Simulation summary

Calculations on KAg2BN2 [I4/mmm] with GGA-PBEsol yield a theoretical density of 5.561 g/cm3, a mean NN distance of 1.959 angstrom, an a of 4.112 angstrom, a c lattice constant of 10.37 angstrom and an average of the 20 shortest interatomic distances from the K site of 3.187 angstrom.
With MACE-MPA-0 (machine-learned potential), we obtain for lead metastannate [#221] (same cell size and shape as BaSnO3) a Hill-averaged shear modulus GH of 66.25 GPa, a VRH Young's modulus of 165.8 GPa, an elastic tensor component C11 of 198.7 GPa, an elastic tensor component C12 of 67.25 GPa and an elastic tensor component C44 of 66.61 GPa.